NaLi2Ca6N3Te3 (C2/m) by PET-OMAD-S+D3(BJ) (machine-learned potential) -> formation energy per atom -1.23 eV per atom
Mo8Co3Ir5 (Fmm2) by DFT (PBEsol) -> formation energy per atom -0.21 eV per atom
SrLaZn2Si2 (P-3m1) by r2SCAN+D4 -> formation energy per atom -0.62 eV per atom
V2MnSn5Si (C2) by PET-OMat-S (machine-learned potential) (remark: doubtful: it relaxed to a cell whose proportions differ from the given one's by over 8%) -> formation energy per atom 0.21 eV per atom
HfZrVS6 (Cm), two-dimensional crystal, 1-layer slab by r2SCAN+D3(BJ) -> formation energy per atom -1.49 eV per atom
ordered Nb2Mn3Si0.5Ge0.5 (P-3m1) by DFT (r2SCAN) -> formation energy per atom -0.25 eV per atom
BaZn2Bi2 (I4/mmm) by hybrid DFT (HSE06) -> formation energy per atom -0.46 eV per atom
SnSb3 (R-3m) by PET-MAD-S 1.6 (machine-learned potential) -> formation energy per atom 0.01 eV per atom
ZrSeHI (R3m), two-dimensional crystal, 1-layer slab by PET-MAD-S 1.6+D3(BJ) (machine-learned potential) -> formation energy per atom -1.16 eV per atom
MnSnSe4 (C2/m) by optB86b-vdW (remark: doubtful: it includes the strain energy of another functional's geometry) -> formation energy per atom -0.36 eV per atom
GdBiSO2 (Cm) by DFT (r2SCAN) (remark: doubtful: it includes the strain energy of another functional's geometry) -> formation energy per atom -1.97 eV per atom
LuB2C (Pbam) by DFT (PBEsol) -> formation energy per atom -0.60 eV per atom
TaWN2 (Cmc2_1) by DFT (PBEsol) -> formation energy per atom -0.82 eV per atom
Ba2Ir3O9 (I23) by optPBE-vdW (remark: doubtful: it includes the strain energy of another functional's geometry) -> formation energy per atom -1.62 eV per atom
CoNi2Ga3 (P4/mmm) by optPBE-vdW (remark: doubtful: it includes the strain energy of another functional's geometry) -> formation energy per atom -0.28 eV per atom
RuCo4AlSi4 (Amm2) by PET-OMat-S (machine-learned potential) -> formation energy per atom -0.49 eV per atom